Calculated properties

With r2SCAN+rVV10, we obtain for the reaction Si-Si + HBr → Si-Br + H-Si of one molecule with one Si-Si bond in Si40O70 model of amorphous SiOₓ with x = 1.75 (at one 2.32 Å bond picked as typical, with the attacked Si bonded to 3 O and 1 Si, and the leaving Si to 2 O and 2 Si at angles of 106°, 106° and 117° to the bond, with the molecule beside it, before it reacts) (remark: the glass is a bond-switching model) a Bader charge on Si at the site of attack of 2.33 e, a net Bader charge on the departing Si of 1.98 e, a Bader charge on the Br atom of the molecule of -0.14 e and a Bader charge on the transferred H atom of 0.19 e.